r2SCAN run on TiVCo₂As₂ in No. 115 finished: largest atomic magnetic moment = 1.26 Bohr magnetons, saturation magnetic polarisation Js = 0.14 T, magnitude of the spin polarization at the Fermi level = 100 %, E(lowest non-FM order) − E(FM) = 19.1 meV per magnetic atom
RPBE run on Rh/Co/Ru(0001) surface strained by −0.2% and held at 190 °C finished: εd − EF = -1.73 eV, lowest energy of exchange with the subsurface layer = 0.16 eV, Ead of CO = -1.46 eV
r2SCAN run on WMo7N12 in Cm finished: cell volume per atom = 10 Å³/atom
PBEsol run on NiSi2 on Si, type A, 1/3 Al in plane 2, doped to 3 × 10²⁰ cm⁻³ finished: W_sep = 2.56 J m⁻²
VASP (PBE+U) run on Ag(100)|MgO|NiO|NiO at −0.5% strain finished: workfunction = 3.56 eV, ordering energy (ΔE_ord) = 52.1 meV, W_sep = 0.365 J m⁻²
PET-MAD corrected by r2SCAN+rVV10, by classical dynamics run on KAgCa2Br6 in Cmc21, element: Ag, temperature: 600, vacancies: 0 finished: log Ag tracer diffusivity (or upper bound) in the defect-free crystal at 600 K = -5.88 log₁₀ of cm²/s, log₁₀ σ_Ag (ionic, 600 K, perfect crystal, MD with DFT-corrected potential, value or upper limit) = -1.65 S/cm, Ag diffusion activation energy Ea (pristine crystal, MD with a DFT-corrected MLIP) = 0.39 eV
VASP (PBEsol) run on niobium-doped WSe₂ with a dopant concentration of 10^17.1 cm⁻³, annealed at 425 °C after growth at 600 °C, an anion share of 0.3 and a hydrogen partial pressure of 10^−3.5 bar (remark: in holes, at the solubility limit) finished: log10 of the doping limit in cm⁻³ = 20.92
Our DFT code (PBEsol) run on In2O3: In2O3 with 3 O removed, in charge state +2, structure a1f4a3 finished: relative energy (starting structure = 0) = -0.31 eV
DD-r2SCANH run on glaserite K₃Na(SO₄)₂ finished: theoretical bandgap = 10.4 eV
r2SCAN+rVV10 run on Ba₂Ca(O₂)₃ in No. 71 finished: formation energy = -2.1 eV/atom
r2SCAN run on Th₃N₂Te₂F₂ in No. 164 finished: cell volume per atom = 23 Å³/atom
r2SCAN+rVV10 run on WC-type MoN in No. 187, (0001) slab finished: surface energy = 2.0 J m⁻²
r2SCAN+rVV10 run on GeF₂ in No. 19, (0 1 0) slab finished: surface energy = 0.2 J m⁻²
r2SCAN+rVV10 run on PbThF₈ in No. 2 finished: formation energy = -3.3 eV/atom
r2SCAN+rVV10 run on TmCuTe₂ in No. 156 (remark: 4f moments left out) finished: magnetic moment per atom = 0.0 μ_B/atom
r2SCAN+rVV10 run on Nowotny–Juza LiMgAs finished: density = 3.03 g/cm3, decomposition energy (negative if stable) = -90 meV/atom, atomization energy per atom = 3.05 eV/atom
r2SCAN run on Ba₃LaRhO₆ in No. 167 finished: theoretical bandgap = 2.2 eV
r2SCAN run on Ir₃Zn in No. 59 finished: theoretical bandgap = 0.0 eV
r2SCAN+rVV10 run on alpha-quartz SiO₂, (011̄1) slab finished: surface energy = 1.4 J m⁻²; vs observed: SiO2 (quartz, P3121): mean surface energy 0.78 J/m² (powder)
embedded-cluster CASCI(3,5) on r2SCAN orbitals run on Cr³⁺-doped Rb₂NaScF₆ at 7 GPa finished: E(²E) = 1.965 eV, ⁴T_2 vertical excitation energy = 1.815 eV, Stokes shift of the ⁴T_2 state = 0.329 eV, emission energy = 1.486 eV
Our DFT code (r2SCAN, Freysoldt) run on C dopant in Al₄₀Ga₆In₂N₄₈ finished: depth of the (+/−) charge transition level = 0.924 eV, effective correlation energy U = 0.311 eV, vertical (optical) ionisation energy = 2.22 eV
HSE06 run on Pb2Al2O5 in C2 finished: magnetic moment per atom = 0.0 μ_B/atom
HSE06 run on Rb₂SrCl₄ in No. 122 finished: theoretical bandgap = 6.3 eV
r2SCAN+rVV10 run on LaEuAsSe in No. 123 finished: cell volume per atom = 29 Å³/atom
r2SCAN run on ThV₂Si₂ in No. 139 finished: largest atomic magnetic moment = 1.21 Bohr magnetons, saturation magnetic polarisation Js = 0.00 T, magnitude of the spin polarization at the Fermi level = 0.0 %, E(lowest non-FM order) − E(FM) = -23.6 meV per magnetic atom
PBE run on RbBaNi₄As₄ in No. 123, (0 0 1) slab, different cut, spin-unpolarized finished: surface energy = 0.5 J m⁻²
r2SCAN run on ThV₂Al₂₀ in No. 227, interstitial H (Hᵢ) finished: binding energy (BE) of one additional H atom = -0.48 eV, V(host + one H atom) − V(host) = 3.2 Å^3, change in total cell magnetisation on addition of one hydrogen atom = 0.00 Bohr magnetons
LDA run on ScAlTeO6 in P312 finished: formation energy = -2.6 eV/atom
HSE06 run on trigonal Li₂ZrF₆ finished: theoretical lowest direct bandgap = 9.12 eV
r2SCAN+rVV10 run on TaN in No. 189, (101̄1) slab finished: surface energy = 2.9 J m⁻²
PBE run on LaThN2 in R-3m, (10-17) surface finished: work function = 2.1 eV
r2SCAN+D4 run on ThTeIF in P21/m finished: formation energy = -2.3 eV/atom